Simulation summary

Calculations on the reaction H2* → 2 H* on Ru(0001) precovered with 1.3 dmpd per nm² (1.59 nm² cell, dmpd: 2,4-dimethylpentadienyl) with r²SCAN+rVV10//rev-vdW-DF2 (remark: not checked against measurements) yield a reaction energy E_rxn, non-interacting separate adsorbates of -0.65 eV. With ωB97M-V//PBE0-D3(BJ), we obtain for the gas-phase reaction Si(OiPr)4 → Si(OH)(OiPr)3 + propene (remark: not checked against measurements) a molar enthalpy of reaction, Δ_rH_m, at 298 K of 66.3 kJ mol⁻¹, a ΔG_rxn at 298 K and 1 bar of 7 kJ mol⁻¹, a ΔG_rxn at 500 K and 1 bar of -37 kJ mol⁻¹ and a ΔG_rxn at 700 K and 1 bar of -80 kJ mol⁻¹.